Calculated properties

formula, symmetry, functional, remark, net moment [μB per atom]
Zn5Fe18O32 (zinc iron oxide), I-4, r2SCAN+U, the magnetic order is undecided, 0.55
FeRuO4 (iron ruthenium oxide), Cmmm, r2SCAN, -, 0.35
NaBaTaReO6, F-43m, PBEsol, -, 0.00
DyV8O12 (dysprosium vanadium oxide), I41/amd, r2SCAN+U, 4f moments left out, 0.00
YCu2Si (yttrium copper silicide), Pmmn, r2SCAN, -, 0.00
NbPdZn2 intermetallic, C2/m, r2SCAN, -, 0.00
PtSe, P42/mmc, r2SCAN+rVV10, -, 0.00
La2HfO4 (lanthanum hafnium oxide), Pbam, r2SCAN+rVV10, -, 0.00